Calculated properties

Within r²SCAN+rVV10, Zr3HfS8 in R-3m, no. 166 is found to have a mean electron effective mass of 0.61 electron masses.

SmSI in R-3m was studied in r²SCAN+rVV10, where its mean electron effective mass equals 1.50 electron masses.

Within r2SCAN, ZnSrBaN2 in I4mm, no. 107 is found to have a mean electron effective mass of 0.72 electron masses.

Within r2SCAN, half-Heusler FeTaSb is found to have a mean electron effective mass of 0.38 electron masses.

Within r²SCAN+rVV10, CuYBaTe2Se in Cmcm, no. 63 is found to have a mean electron effective mass of 0.47 electron masses.

Within r2SCAN, CaP2O6 in C2/c is found to have a mean electron effective mass of 0.54 electron masses.

C2H3Cl3 in P21/c was studied in r²SCAN+rVV10, where its mean electron effective mass equals 1.20 electron masses.

Ba3PdAs2 in Pnma was studied in r²SCAN+rVV10, where its mean electron effective mass equals 0.57 electron masses.

Within r²SCAN+rVV10, AlCdBr4 in P-1, no. 2 is found to have a mean electron effective mass of 0.66 electron masses.

GeSeBr2 in Pnna, no. 52 was studied in r²SCAN+rVV10, where its mean electron effective mass equals 0.53 electron masses.

Within r²SCAN+U, CaV3P4O14 in P2_1/c, no. 14 is found to have a mean electron effective mass of 0.56 electron masses.

lanthanum oxysulfate (La2O2(SO4)) in I-42m, no. 121 was studied in r2SCAN, where its mean electron effective mass equals 3.20 electron masses.

CoSb2O3I2 in P-1 was studied in r²SCAN+U+rVV10, where its mean electron effective mass equals 1.20 electron masses.

NbAg3S4 in Pmn2_1, no. 31 was studied in r2SCAN, where its mean electron effective mass equals 1.90 electron masses.

Ba2Ag2Te3 in C2/m was studied in r²SCAN+rVV10, where its mean electron effective mass equals 0.47 electron masses.

CaZn2Cl6 in C2/m was studied in r²SCAN+rVV10, where its mean electron effective mass equals 0.53 electron masses.